Q: What does r²SCAN+rVV10 give for Si substituting for Ga in free-standing monolayer GaTe?
A: The charge state with the lowest formation energy at midgap EF is 1 e.

Q: What does DD-r²SCAN give for a nearest-neighbor C_Si–Vac_Si pair in 4H-SiC in No. 186 (on the hexagonal site of Si and the hexagonal site of Si, net spin 1 μB at charge +1 and 0 μB at charge 0) (remark: the same atoms are lower as another defect; may be a broken-symmetry spin state; the spin is unsure; such values missed their lab check)?
A: The full width at half maximum of the emission band at 0 K for electron capture at charge +1 is 0.59 eV.

Q: What does rev-vdW-DF2 give for the reaction ScCp3* → ScCp2* + (Cp)* on Sc/Si-terminated ScSi(010) (axes c < a < b) (remark: this method missed its lab check; an adsorbate's ring lies on the surface, and has nearly left its metal; only an estimate, as no saddle converged)?
A: The Ea from the adsorbed reactant is 0.04 eV.

Task: estimate the harmonic transition-state theory on r²SCAN+rVV10//rev-vdW-DF2 result for hydrogen transfer to the surface (SiH2Cl2* → SiHCl2* + H*) on Si-terminated NbSi2(10-12) with an initial Si adatom density of 13.7 nm⁻² (1.53 nm² cell) (remark: the same calculation in rev-vdW-DF2 missed its lab check on clean surfaces' barriers; the surface itself rearranges; the layer has a lower arrangement that the search missed).
Answer: base-10 logarithm of the per-site reverse rate constant in s⁻¹ at 300 °C and unit coverages -2.2

Q: What does HSE06 on r²SCAN geometries give for an O atom (bonded to 4 In; 3.23 Å from the defect) at interstitial H (charge -1; as a hydroxyl; nearest metals Zn at 2.5 Å, In at 2.6 Å, In at 2.8 Å, Zn at 2.8 Å and In at 3.5 Å) in non-crystalline In-Zn oxide of metal composition In:Zn = 1:1 (remark: such values missed their lab check; a learned potential made the glass; it may ionize in a larger cell; metals trap two of the electrons, and in HSE06 such forms are almost never as stable as charge +1; includes a lasting rearrangement of the glass)?
A: The ¹⁷O C_Q is 3.14 MHz.

Task: estimate the r²SCAN-D4/SMD//B3LYP-D4 result for the aqueous cleavage of the Si-As bond of SiH2(OH)-AsH2 (a cluster model of arsenic-doped silicon) by HF with H3O⁺ (3 further explicit waters, etchant at 1 mol/L, its parts already together, associative path) (remark: this method missed its lab check; in ωB97M-V/SMD it lies below a neighboring minimum, so is no barrier from that side).
Answer: Gibbs free energy of TS3 (H transfer) relative to the separated reactants at 25 °C 28.9 kJ mol⁻¹

Task: estimate the DFT-HSE06 result for Co_Si in zinc-blende Si0.5Ge0.5 (an ordered alloy, charge -2, spin 3/2, about Td symmetry, nucleus: Co with 4 Ge at 2.36 Å, part of the defect and with the most spin) (remark: not checked against measurements).
Answer: ⁵⁹Co NQCC 0.00 MHz

Task: estimate the DFT-r2SCAN result for an O atom (bonded to 2 In, 1 Ga and 1 Zn; 3.30 Å from the defect) at an O vacancy holding two H (charge +2; as one H on metal and a hydroxyl; the missing O was bonded to 1 In and 2 Ga; nearest metals Ga at 1.9 Å, Ga at 2.2 Å, In at 2.8 Å, In at 3.4 Å and In at 3.5 Å) in amorphous indium gallium zinc oxide with an atomic ratio of In:Ga:Zn = 3:1:1 (remark: such values missed their lab check; a learned potential made the glass).
Answer: ¹⁷O C_Q -2.09 MHz and asymmetry parameter of the nuclear quadrupole interaction 0.80

Task: estimate the rev-vdW-DF2 result for the band of the C-C stretch of CH bonded to two C and Ir (mixed with the bend of CH bonded to two C and Ir; the lower in wavenumber of 2 such; one mode per cell) at the reacting site after the step RuCp2 → Ru(C5H5)* + C5H5* on (2×2)-O/Ir(111), 0.25 ML in fcc hollow sites (1.0 nm² cell) (remark: not checked against measurements; the product may have lower forms).
Answer: IR intensity per cell from the dynamic dipole normal to the surface 0.2 km/mol

Task: estimate the rev-vdW-DF2 result for the band of the O-H stretch of weakly hydrogen-bonded OH bonded to Si (the lower in wavenumber of 2 such; 2 modes per cell) at the reacting site before the step O-H* + Mo(NtBu)2(NMe2)2 → O-Mo(NtBu)2(NMe2)* + HNMe2 on (101) surface of α-cristobalite SiO2 with 4.9 Q³ silanols/nm² (1.6 nm² cell) (remark: such values missed their lab check in r2SCAN+rVV10).
Answer: harmonic band position averaged over modes with intensities as weights 3539 cm⁻¹

Task: estimate the r²SCAN+rVV10 result for the etch step (*Si)(*SiH)2Si• + HF(g) → (*Si)(*SiH)2SiF + H(g) (the dangling bond taking F from HF) on H-covered Si(110) with one adatom bound to each topmost Si (1.25 nm² cell).
Answer: outward dipole difference per cell, μ_final − μ_initial, between the surfaces after and before the step, with any gaseous product desorbed -0.09 e Å

Q: What does DFT-r2SCAN give for cleavage through a sheet of interstitial H in the (110) plane of InP in No. 216 (2.03 H per nm² or 1 per 2 primitive cells of the plane, neutral cell, cut between atomic planes 2.09 Å apart, with In and P outermost on both sides) (remark: not checked against measurements)?
A: The change in unrelaxed cleavage energy per H atom with respect to the pristine crystal is -0.94 eV, the maximum traction under rigid separation is 12.8 GPa and the relative shift of the maximum traction from the pure-crystal value is -11.4 %.

Task: estimate the DD-PBE0 on HSE06 geometries result for a nearest-neighbor O_N–Ti_Al pair in AlN (charge +1, spin 1/2, about Cs symmetry, nucleus: Al with 4 N at 1.88 to 1.89 Å, 3.23 Å from the atom with the most spin) (remark: the isotropic part lacks core polarization).
Answer: a_iso(²⁷Al) 19.0 MHz and axial part b of the aluminum-27 hyperfine interaction (A∥ = A_iso + 2b) 1.41 MHz

Task: estimate the RPBE-D3//r²SCAN+rVV10 result for CHF3 on fluorinated anatase TiO2(101) (5.2 terminal and 5.2 bridging F per nm²) (coverage 0.86 per nm², intact) (remark: not checked against measurements).
Answer: E_ads (negative for stable adsorption) -0.14 eV

Task: estimate the DFT-HSE06 result for B on Si's site with added H near the interface of pseudomorphic Si0.75Ge0.25 on Si(001) (7.5 Å into the Si from interface 1) (remark: one site in one model; not checked against measurements).
Answer: binding energy (positive if bound) relative to interstitial H 6.8 Å into the Si (Fermi level at the VBM of Si0.75Ge0.25) 0.87 eV, binding energy (positive if bound) relative to interstitial H 6.8 Å into the Si (Fermi level at mid-gap of Si0.75Ge0.25) 0.87 eV and binding energy (positive if bound) relative to interstitial H 6.8 Å into the Si (Fermi level at the CBM of Si0.75Ge0.25) 0.08 eV

Q: What does HSE06 on r²SCAN geometries give for an In atom (bonded to 6 O; 3.38 Å from the defect) at interstitial H (charge +1; as a hydroxyl; nearest metals Ga at 2.4 Å, Zn at 2.5 Å, Ga at 3.2 Å, Ga at 3.3 Å and In at 3.4 Å) in amorphous InGaZnO4 (cooled at 270 K/ps) (remark: such values missed their lab check, which had only other elements; a learned potential made the glass; the sign means little, as η is near 1)?
A: The C_Q(¹¹⁵In) is 173 MHz.

Q: What does ωB97X-D3(BJ) give for the bimolecular gas-phase exchange ZrCl4 + In(CH3)3 → Zr(CH3)Cl3 + In(CH3)2Cl?
A: The new Zr–C bond length in the first product is 2.17 Å, the Mayer bond order of the new Zr-C bond in the first product is 1.09, the Hirshfeld atomic charge of zirconium in product 1 is 0.66 e, the In-Cl bond length in the second product (bond formed by the reaction) is 2.36 Å, the second-product Mayer bond order for the newly created In–Cl bond is 0.92 and the q_Hirshfeld(In) in product 2 is 0.62 e.

Q: What does DFT-r2SCAN give for an O atom (bonded to 3 Ga; 3.89 Å from the defect) at an O vacancy (charge +2; the missing O was bonded to 3 Ga; nearest metals Ga at 2.0 Å, Ga at 2.2 Å, Ga at 2.2 Å, Ga at 3.1 Å and Ga at 3.6 Å) in amorphous Ga-Zn oxide (Ga:Zn = 5:1) (remark: such values missed their lab check; a learned potential made the glass)?
A: The ¹⁷O C_Q is 4.74 MHz and the asymmetry parameter of the nuclear quadrupole interaction is 0.05.

Q: What does RPBE//r²SCAN+rVV10 give for the reaction H2O → OH* + H* (dissociative adsorption) on bare Au(111) surface (1.16 nm² cell) (remark: r2SCAN+rVV10 missed its lab check on barriers)?
A: The transition-state energy relative to the adsorbed state is 2.15 eV, the saddle-point energy relative to the separated reactants is 2.25 eV, the activation energy for the back reaction is 0.19 eV and the energetic span of the reaction path (largest rise from any state to a later one) is 2.25 eV.

Q: What does B3LYP-D4/C-PCM give for the second transition state in the aqueous cleavage of the Si-H bond of Si(OSiH3)2(SiH3)-H (a cluster model of silicon's native oxide) by HF2⁻ with NH4⁺ (3 further explicit waters, etchant at 1 mol/L, its parts already together, associative path; at this point: Si-H breaks and H transfer)?
A: The Si-H bond distance (bond to the leaving group) is 1.869 Å and the magnitude of the imaginary wavenumber is 314 cm⁻¹.

Q: What does DD-PBE0 on r²SCAN geometries give for interstitial Co in amorphous ZrSiO4 (charge 0, mean over cells' lowest sites) (remark: not checked against measurements; a learned potential made the glass; charge or spin leaves the guest in some cells)?
A: The incorporation energy relative to an isolated Co atom is -1.28 eV.

Task: estimate the DFT-r2SCAN result for an O atom (bonded to 3 Ga and 1 Zn; 2.89 Å from the defect) at an O vacancy (charge +2; the missing O was bonded to 1 In, 2 Ga and 1 Zn; nearest metals In at 2.4 Å, Ga at 2.5 Å, Zn at 2.7 Å, Ga at 2.8 Å and Zn at 3.2 Å) in amorphous In-Ga-Zn oxide (In:Ga:Zn = 1:4:1) (remark: such values missed their lab check; a learned potential made the glass; includes a lasting rearrangement of the glass).
Answer: ¹⁷O C_Q -3.20 MHz and asymmetry parameter of the nuclear quadrupole interaction 0.15

Q: What does r²SCAN on r²SCAN+rVV10 geometries give for the reaction Si-O + HBr → Si-Br + H-O of one molecule with one Si-O bond in Si30C10O55H30 supercell representing OSG (SiCOH) with 1 terminal methyl per 3 Si (mean over 3 typical bonds) (remark: the same calculation in r2SCAN+rVV10 missed its lab check on reaction energies; the glass is a bond-switching model; at some sites the attacked bond doesn't fully break)?
A: The reaction energy ΔE referenced to the isolated molecule and the bare glass, negative if favorable is 1.49 eV.

Q: What does DFT-r2SCAN give for the nitrogen-vacancy–hydrogen complex near the interface of Si3N4-capped polar GaN (1.2 Å into the amorphous Si3N4 from interface 1, the Ga face, (0001), of GaN against Si3N4) (remark: one site in one model; the passivant doesn't stay bonded at the defect; not checked against measurements)?
A: The H dissociation energy to an interstitial site 1.8 Å into a-Si3N4, EF at the GaN VBM (positive if bound) is -1.77 eV and the H binding energy, EF at the center of the GaN band gap, reference interstitial H 1.8 Å into amorphous Si3N4, positive when bound is -1.27 eV.